Calculated properties

We ran TASK on r²SCAN geometries on heavily doped β-Ga2O3 (C2/m) in which Ta occupies 2.5% of the Ga positions (N_Ta = 9.5×10²⁰ cm⁻³) (neutral impurity under periodic boundary conditions, site surrounded by 6 O, cell held at the undoped r2SCAN lattice, without spin-orbit coupling) (remark: not checked against measurements) and found that its electron Fermi energy (E_F − E_c) with the donors replaced by host atoms and their electrons compensated by jellium is 0.976 eV.

When Fd-3m Ge_(1−x)P_x with x = 1.85% (8.1×10²⁰ substitutional P atoms per cm³) (neutral dopants arranged periodically, fixed undoped r2SCAN cell, without spin-orbit interaction, E_c evaluated at L) is calculated with HSE06 on r²SCAN geometries (remark: not checked against measurements; the sampled k-points may miss some valleys), the electron Fermi energy (E_F − E_c) with the donors replaced by host atoms and their electrons compensated by jellium is 0.435 eV.

When SnO2 (P42/mnm) doped on the O site at an atomic ratio F/(F+O) of 3.12% (1.7×10²¹ cm⁻³) (neutral dopants in a periodic supercell, undoped r2SCAN lattice parameters, without SOC) is calculated with r2SCAN (remark: not checked against measurements), the electron Fermi energy (E_F − E_c) with the donors replaced by host atoms and their electrons compensated by jellium is 1.587 eV.

When Al-substituted ZnO (P63mc, Zn-site dopant fraction 2.08%, dopant density 8.8×10²⁰ cm⁻³) (neutral dopants in a periodic supercell, undoped r2SCAN lattice parameters, without SOC) is calculated with r2SCAN (remark: not checked against measurements), the E_F − E_C (rigid-band approximation, undoped host at the same electron concentration) is 1.060 eV and the density of states at E_F with the host bands unperturbed and E_F shifted to give the same electron concentration is 1.7e+21 per eV per cm³.

We ran HSE06 on r²SCAN geometries on InP (F-43m) at a substitutional Sn doping level of 7.3×10²⁰ cm⁻³ (In-site dopant fraction x = 3.7%) (neutral dopants in a periodic supercell, lattice constants fixed at the undoped r2SCAN+rVV10 values, without SOC) (remark: not checked against measurements) and found that its E_F − E_C (rigid-band approximation, undoped host at the same electron concentration) is 1.006 eV and its density of states at E_F with the host bands unperturbed and E_F shifted to give the same electron concentration is 4.7e+21 per eV per cm³.

When 2H-MoSe2 (P63/mmc) substitutionally doped with rhenium to 3.2×10²⁰ cm⁻³ (2% of the molybdenum sites) (layered crystal in bulk form, neutral dopant superlattice, r2SCAN+rVV10 cell parameters of the undoped host, SOC excluded) is calculated with r²SCAN on r²SCAN+rVV10 geometries (remark: not checked against measurements), the E_F − E_C (rigid-band approximation, undoped host at the same electron concentration) is 0.083 eV and the density of states at E_F with the host bands unperturbed and E_F shifted to give the same electron concentration is 6.1e+21 per eV per cm³.

When 3C-SiC (F-43m) with P on 0.926% of the Si sites (4.5×10²⁰ cm⁻³) (periodic array of neutral dopants, at the undoped r2SCAN lattice, no spin-orbit coupling) is calculated with r2SCAN (remark: not checked against measurements), the electron Fermi energy (E_F − E_c) with the donors replaced by host atoms and their electrons compensated by jellium is 0.305 eV.

We ran LAK on r²SCAN geometries on As-doped 4H-SiC (P6₃mc, 1.3×10²¹ cm⁻³, 2.78% of Si sites substituted) (ordered array of neutral impurities on quasi-cubic (k) sites, 4 nearest-neighbor C, pure host's r2SCAN lattice, local symmetry 3m, spin-orbit coupling neglected) (remark: not checked against measurements; another form is close in energy, and other methods may prefer it) and found that its electron Fermi energy (E_F − E_c) with the donors replaced by host atoms and their electrons compensated by jellium is 0.372 eV.